Within HSE06, hexagonal Ge2PW6 (P-62m, #189) (remark: doubtful: it includes the strain energy of another functional's geometry) is found to have a formation enthalpy of 0.16 eV/atom. Within PBEsol, Lu3GeSe2 (Immm) is found to have a formation enthalpy of -1.48 eV/atom. orthorhombic B2Fe3Mn (Fmm2, #42) was studied in SevenNet-l3i5 (machine-learned potential), where its formation enthalpy equals -0.36 eV/atom. Within r2SCAN+rVV10, Mg2Y3Hf (P4/mmm) (remark: doubtful: it includes the strain energy of another functional's geometry) is found to have a formation enthalpy of -0.01 eV/atom.